- F-terminated Si(100)-(2×1) (one F per dimer atom), etch step (*Si)2CF2 + HF(g) → (*Si)CHF2 + *SiF (HF breaking the C-Si back bond; once the site has reacted with 1 F2; C in place of the reacting Si atom), simulation box with 1.18 nm² in-plane area: RPBE//r²SCAN+rVV10 (remark: r2SCAN+rVV10 missed its lab check on barriers) activation energy Ea with respect to the adsorbed reactant state 2.01 eV, E(TS) − E(separated reactants) 2.12 eV, reverse barrier 2.83 eV, effective barrier (largest energy rise from an earlier to a later state along the pathway) 2.12 eV
- bare TiN(100), reaction RuCp2 → C10H9Ru* + H* (by C-H scission, with the H going to the surface's N; RuCp2 = bis(cyclopentadienyl)ruthenium) at a full inhibitor layer of 3-hexyne (bound by hexyne → C6H9* + ½ H2; 2.8 per nm²), 1.78 nm² cell: rev-vdW-DF2//r²SCAN+rVV10 (remark: not checked against measurements; a spectator ligand has slipped on or left its metal; an unconfirmed saddle; its electronic state is in doubt) reaction barrier from the adsorbed state 3.33 eV
- H-covered Si(001)-2×1, reaction SiH3CH3(g) + H* → SiH2CH3* + H2(g) (exchange with a surface group; the two bonds swap partners) at a surface Ge atom next to Ge, 2.36 nm² cell: HSE06-D3(BJ)//r²SCAN+rVV10 with a CCSD(T) cluster correction (remark: not checked against measurements) reaction barrier with respect to the adsorbed initial state 2.37 eV, ΔE‡ relative to separated reactants 2.06 eV, backward activation energy from the adsorbed product complex 2.42 eV, effective activation barrier E_eff (maximum height of any state above any preceding state, desorption included) 2.37 eV
- amorphous SiO2 with 4.1 OH per nm², reaction O-H* + HfCl4 → O-HfCl3* + HCl (first ligand exchange), 1.45 nm² cell: ωB97M-V//r²SCAN+rVV10 (remark: r2SCAN+rVV10 missed its lab check on barriers; one patch of a glass that a learned potential made; the reference surface relaxed to a lower form) energy barrier measured from the adsorbed state 0.71 eV, apparent activation energy (TS relative to the separated reactants) -0.61 eV, backward barrier from the adsorbed products 0.42 eV, ΔE‡_overall, largest rise from any state to a subsequent one, desorption step included 0.71 eV
- clean m-HfO2(-111), etch step *Hf + *OH + HCl(g) → *Hf-Cl + H2O(g) (HCl turning OH into H2O; once the site has reacted with 1 HCl), periodic surface cell, 1.31 nm² in area: r²SCAN+rVV10 (remark: not checked against measurements; a barrierless path may exist) energy barrier from the adsorbed state 0.13 eV, energy of the transition state relative to the isolated reactants -0.43 eV, backward barrier from the adsorbed product state 0.47 eV
- AlN(10-10) passivated with NH2 on Al and H on N, one on each top-layer atom, reaction N-AlMe2* + NH3 + NH3 → N-AlMe(NH2)* + CH4 + NH3 (co-reactant's ligand exchange; following N-H* + AlMe3 → N-AlMe2* + CH4; the grafted Al is bonded to one N and one NH2 of the surface), slab model with a 0.93 nm² lateral cell: rev-vdW-DF2//r²SCAN+rVV10 (remark: r2SCAN+rVV10 missed its lab check on barriers; a higher saddle may lie on the way) energy barrier measured from the adsorbed state 1.90 eV, apparent activation energy (TS relative to the separated reactants) 1.19 eV, backward barrier from the adsorbed products 2.48 eV
- bare W(110) slab, reaction SiMe2(NMe2)2 → SiMe2(NMe2)* + NMe2* (SiMe2(NMe2)2 = bis(dimethylamino)dimethylsilane), 1.13 nm² of surface per supercell: optB88-vdW//r²SCAN+rVV10 (remark: r2SCAN+rVV10 missed its lab check on barriers; crowded by its periodic images) reaction barrier from the adsorbed state 0.38 eV, apparent barrier (transition state vs. separated reactants) -1.23 eV
- β-Si3N4(0001) with mixed NH2 (6.0 per nm²) and NH (6.0 per nm²) termination, reaction N-Hf(NMe2)3* + NH3 → N-Hf(NH2)(NMe2)2* + HNMe2 (co-reactant's ligand exchange; following N-H* + Hf(NMe2)4 → N-Hf(NMe2)3* + HNMe2; the grafted Hf is bonded to one NH and one NH2 of the surface), slab model with a 1.50 nm² lateral cell: RPBE//r²SCAN+rVV10 (remark: r2SCAN+rVV10 missed its lab check on barriers) energy barrier measured from the adsorbed state 0.79 eV, apparent activation energy (TS relative to the separated reactants) 0.49 eV, backward barrier from the adsorbed products 0.35 eV
- amorphous InGaZnO4 with 6.9 OH groups per square nanometer, reaction O-H* + O-AlEt2* → (O)2AlEt* + C2H6 (later ligand exchange; following O-H* + AlEt3 → O-AlEt2* + C2H6; the grafted Al is bonded to one O and one OH of the surface), slab model with a 1.16 nm² lateral cell: HSE06-D3(BJ)//r²SCAN+rVV10 (remark: r2SCAN+rVV10 missed its lab check on barriers; one patch of a glass that a learned potential made; other bonds change too; the products lie above the transition state; the saddle covers only part of the step) forward barrier from the beginning of the reaction path 1.02 eV, ΔE‡_overall, largest rise from any state to a subsequent one, desorption step included 1.23 eV
- amorphous Al2O3 with 7.2 OH per nm², reaction RuCpEt(CO)2 → Ru(C5H5)Et(CO)* + CO (RuCpEt(CO)2 = dicarbonyl(cyclopentadienyl)(ethyl)ruthenium), 1.11 nm² cell: optB88-vdW//r²SCAN+rVV10 (remark: r2SCAN+rVV10 missed its lab check on barriers; includes a surface proton's move; one patch of a glass that a learned potential made; the slab has a lower form) reaction barrier from the adsorbed state 2.01 eV
- clean GaN(10-10), with one In atom in the nearest like top site that isn't bonded to the site, reaction Ga(CH3)3(g) → Ga(CH3)2* + CH3* (dissociative adsorption; Ga(CH3)2 goes to the N atom and CH3 to the Ga atom) at two bonded surface atoms (bare Ga and bare N), 1.32 nm² cell: HSE06-D3(BJ)//r²SCAN+rVV10 (remark: r2SCAN+rVV10 missed its lab check on barriers) energy barrier measured from the adsorbed state 0.04 eV, apparent activation energy (TS relative to the separated reactants) -1.81 eV, reverse barrier 0.86 eV
- Ge(111) surface with F termination, reaction H2(g) + F* → H* + HF(g) (exchange with a surface group; the two bonds swap partners) at a surface Ge atom, slab model with a 1.25 nm² lateral cell: HSE06-D3(BJ)//r²SCAN+rVV10 (remark: not checked against measurements) energy barrier measured from the adsorbed state 1.63 eV, apparent activation energy (TS relative to the separated reactants) 1.58 eV
- hydrogenated amorphous silicon, with 10% H (modelled as H12Si108), reaction Si-H + H2O → Si-OH + H2 of one molecule with one Si-H bond, at the bond with the lowest transition state found: rev-vdW-DF2 on r²SCAN+rVV10 geometries (remark: barely checked against measurements; a learned potential made the glass; probably about 0.2 eV too low, to judge by coupled cluster on molecules) energy barrier relative to the most stable pre-reaction complex at the bond 1.54 eV
- hydrogenated amorphous silicon carbon nitride (SiCN:H) with 21 at.% H (model composition Si46N32C26H28), reaction Si-H + NH3 → Si-NH2 + H2 of one molecule with one Si-H bond, single typical site, bond length 1.49 Å, target Si coordination: 1 H, 1 N, 2 C, leaving H coordination: 1 Si: PBE0-D3(BJ) on r²SCAN+rVV10 geometries (remark: barely checked against measurements; the glass is a bond-switching model; other bonds change too; this glass's gap and easiest reactions may be those of defects; probably about 0.2 eV too low, to judge by coupled cluster on molecules; the highest of 2 saddles; a higher saddle may lie on the way) energy barrier relative to the most stable pre-reaction complex at the bond 1.59 eV
- hydroxylated β-Ga2O3(010) with 5.8 terminal and 5.8 bridging OH/nm², reaction O-H* + InEt3 → O-InEt2* + C2H6 (first ligand exchange), slab model with a 1.37 nm² lateral cell: RPBE//r²SCAN+rVV10 (remark: r2SCAN+rVV10 missed its lab check on barriers) energy barrier measured from the adsorbed state 0.62 eV, apparent activation energy (TS relative to the separated reactants) 1.07 eV, backward barrier from the adsorbed products 1.78 eV, ΔE‡_overall, largest rise from any state to a subsequent one, desorption step included 1.07 eV